Computed values

HfZr₃O₄S₂Te₂ (No. 1) / DFT-LDA / mean separation ⟨d⟩ between hafnium and its 3 closest neighbors: 2.071 angstrom